According to HSE, a pair made of a scandium atom occupying a hafnium lattice site and a fluorine atom occupying an oxygen lattice site (Sc_Hf–F_O) in orthorhombic hafnia (HfO2) [Pca2_1, orthorhombic] (charge -1, spin 1/2, on the O site with 3 Hf at a mean 2.10 Å, about C1 symmetry, nucleus: Hf with 7 O at 2.05 to 2.23 Å, 3.41 Å from the atom with the most spin) (remark: this charge is never the stable one; the electron may be partly the host's own) has a site spin magnetisation (Voronoi-cell integration) of 0.019 electrons, a PAW-sphere s spin population of the atom of 0.001 electrons and a d-projected spin magnetization within the atom's PAW sphere of 0.018 electrons.

According to PBEsol on HSE06 geometries, As on Si's site next to B on C's site in 4H-SiC [P63mc] (4H polytype, charge +1, spin 1/2, on the quasi-cubic site of C and the quasi-cubic site of Si, about C1 symmetry, nucleus: Si with 4 C at 1.88 to 1.91 Å, 4.77 Å from the atom with the most spin) (remark: probably depends on the cell's size) has a site spin magnetisation (Voronoi-cell integration) of 0.012 electrons.

At the r2SCAN on HSE06 geometries level, a pair made of sulfur on a lattice site and gold on a lattice site (S_Si–Au_Si) in diamond cubic silicon (charge 0, spin 1/2, about Cs symmetry, nucleus: Si with 4 Si at 2.36 to 2.37 Å, 3.8 Å from the atom with the most spin, mean of 2 alike) shows a site spin magnetisation (Voronoi-cell integration) of 0.042 electrons.